DFT results

## gaseous MoCp2Br, name: bromobis(cyclopentadienyl)molybdenum
ωB97M-V//ωB97X-D3(BJ) results
remark: not checked against measurements; a ground state's spin is unsure
adiabatic ionization energy: 6.32 eV

## electron-impact cracking of MoO2ClI gas to MoO2Cl⁺ + I + 2e⁻
CCSD(T)//ωB97X-D3(BJ) results
remark: not checked against measurements; some of this molecule's thresholds have a large triples correction
thermochemical threshold energy at 0 K: 12.14 eV

## O interstitial defect in a low-density amorphous InGaZnO4 network (5.24 g cm⁻³), at a site where it rests at charge 0 as a peroxide ion, with O bonded to Ga at 1.93 Å, In at 2.28 Å, and O bonded to Zn at 1.96 Å, In at 2.22 Å, Fermi level at the conduction band minimum, against ½O2
hybrid DFT (HSE06) results
remark: a learned potential made the glass; not checked against measurements, and a related check on crystals missed; one site in one model
formation energy (charge 0): 1.10 eV
formation energy (charge -2): -0.64 eV

## elementary step Al(CH3)2ClF* + * → Al(CH3)2F* + Cl* on RuAl(100) with Al termination
RPBE//rev-vdW-DF2 results
activation barrier from the adsorbed reactant: 0.39 eV

## amorphous In-Ga-Zn-O (In:Ga:Zn = 1:2:1), O atom (bonded to 1 In and 3 Zn; 2.93 Å from the defect) at an O vacancy (charge 0; the missing O was bonded to 1 In, 2 Ga and 1 Zn; nearest metals Ga at 1.6 Å, In at 1.7 Å, Ga at 2.1 Å, Zn at 2.5 Å and Zn at 3.6 Å)
LAK on r²SCAN geometries results
remark: such values missed their lab check; a learned potential made the glass
quadrupole coupling C_Q of ¹⁷O: 1.56 MHz

## Mn + Ir system (two neutral atoms in free space), lowest electronic state found, head-on collision, by centre-of-mass energy
scalar-relativistic Hartree-Fock results
remark: not checked against measurements; lacks spin-orbit coupling, which matters here
distance of closest approach (at 3 eV): 1.943 Å
distance of closest approach (at 10 eV): 1.649 Å
distance of closest approach (at 30 eV): 1.351 Å
distance of closest approach (at 100 eV): 1.076 Å

## Ga-Zn-O in the amorphous phase (Ga:Zn at. ratio 5:1), H atom (neighbours Ga at 1.55 Å (which has 3 O); nearest O at 2.71 and 2.76 Å) at an O vacancy holding one H (charge 0; as H on metal; the missing O was bonded to 3 Ga; nearest metals Ga at 1.9 Å, Ga at 1.9 Å, Ga at 2.0 Å, Ga at 3.6 Å and Zn at 3.7 Å)
DFT (r2SCAN) results
remark: not checked against measurements; a learned potential made the glass; this form is never the stable one in HSE06
isotropic ¹H hyperfine coupling: 103 MHz
principal ¹H hyperfine value (smallest in size): 98.0 MHz
principal ¹H hyperfine value (middle in size): 100 MHz
principal ¹H hyperfine value (largest in size): 113 MHz

## amorphous HfO2 on monolayer WS2, O atom (bonded to 3 Hf at 2.06 to 2.11 Å; 1.5 Å into the amorphous HfO2 from the interface) in a stack
HSE06 on HSE06+D3(BJ) geometries results
remark: one small model of the interface
intrinsic-atomic-orbital (IAO) charge of O (ground state): -0.79 e

## Si-terminated C49-TiSi2(021) with one Ti atom 4.2 Å below the surface replaced by N, axes a < c < b, N relaxes off the site
r²SCAN+rVV10 on rescaled rev-vdW-DF2 geometries results
remark: the same calculation in rev-vdW-DF2 missed its lab check on pure metals; the real surface would probably be partly covered by its own adatoms
substitution energy (N taken from gaseous NH3 minus 3/2 H2, Ti returned to solid Ti): 3.65 eV
segregation energy (from the like site 4.5 Å deep, negative if this site is favored): -0.35 eV

## gaseous Co(CO)(NO)(NCMe), name: (acetonitrile)(carbonyl)(nitrosyl)cobalt
ωB97M-V//ωB97X-D3(BJ) results
remark: not checked against measurements; spin-contaminated
vertical ionization energy: 6.51 eV
adiabatic ionization energy: 6.21 eV

## arsenic incorporated at one Si lattice site 4.6 Å beneath the NiSi2(111) surface (Si-terminated)
r²SCAN+rVV10 on rescaled rev-vdW-DF2 geometries results
remark: the same calculation in rev-vdW-DF2 missed its lab check on pure metals
substitution energy (As taken from gaseous AsH3 minus 3/2 H2, Si returned to solid Si): 0.44 eV

## gas-phase reaction AlH(CH3)F → Al(CH3) + HF
ωB97M(2)//PBE0-D3(BJ) results
remark: not checked against measurements
reaction enthalpy at 298 K: 292.8 kJ/mol

## TiN (Fm-3m), free-standing 0.98 nm diameter [110] nanowire, 24 atoms per repeat, as Ti12N12
RPBE on rescaled r²SCAN geometries results
remark: not checked against measurements
excess energy over the bulk crystal (0 K): 0.562 eV/atom
excess energy per nominal surface area (0 K): 2.29 J/m²

## gas-phase ion-pair formation e⁻ + AlMe2(AsH3) → AlMe2⁻ + AsH3⁺ + e⁻
ωB97M-V//ωB97X-D3(BJ) results
remark: not checked against measurements
thermochemical threshold energy at 0 K: 9.02 eV

## a-SiO2 in the dried state (surface concentration of free OH: 1.4/nm²) with Si sites that are strained and exposed, reaction PH2(tBu) → PH(tBu)* + H* (opening one of the surface's Si-O bonds; PH2(tBu) = (tert-butyl)phosphine), 1.45 nm² cell
ωB97M-V//r²SCAN+rVV10 results
remark: r2SCAN+rVV10 missed its lab check on barriers; one patch of a glass that a learned potential made; the slab has a lower form
activation barrier (from the adsorbed state): 1.38 eV
transition-state energy (relative to the separated reactants): 0.18 eV

## In-Zn-O in the amorphous phase (In:Zn at. ratio 1:1), O atom (of a hydroxyl; neighbours Zn at 2.04 Å (which has 4 O), Zn at 2.05 Å (4 O), In at 2.24 Å (6 O); H at 0.970 Å; 0.97 Å from the defect) at interstitial H (charge +1; as a hydroxyl; nearest metals Zn at 2.5 Å, Zn at 2.5 Å, In at 2.8 Å, In at 2.9 Å and In at 3.1 Å), 1 eV broadening, energy scale calibrated to ZnO's measured peak
LAK with a full core hole on r²SCAN geometries results
remark: not checked against measurements; a learned potential made the glass
peak cross-section of the O K-edge absorption (1st of 3 peaks): 1.33 Mb
peak cross-section of the O K-edge absorption (2nd of 3 peaks): 1.12 Mb
peak cross-section of the O K-edge absorption (3rd of 3 peaks): 0.44 Mb